Mg3ZnS4 in C2/m, +1.2% biaxial strain in the (010) plane
functional: GGA-PBEsol
average electron effective mass: 0.33 m₀

Sc4InN5 in C2/m
functional: mBJ
average electron effective mass: 0.49 m₀

ZnInAlO4 in Imma
functional: LDA
average electron effective mass: 0.26 m₀

high tridymite (SiO2)
functional: AM05
average electron effective mass: 2.83 m₀
observed: SiO2 (amorphous): electron mass = 0.5 m_e (film, tunnelling effective mass, thermally grown thin oxide, Fowler-Nordheim tunnelling)

PbSnP2 in R3m
functional: LDA
average electron effective mass: 0.37 m₀

Mg3CdZn4O8 in Pm, +2% uniaxial strain along [001], other dimensions held
functional: GGA-PBEsol
average electron effective mass: 0.19 m₀

Al4As3Sb in Cm, +1% biaxial strain in the (010) plane, other dimensions held
functional: GGA-PBE
average electron effective mass: 0.10 m₀

Ge5O6 in P21/c
functional: rev-vdW-DF2
average electron effective mass: 0.51 m₀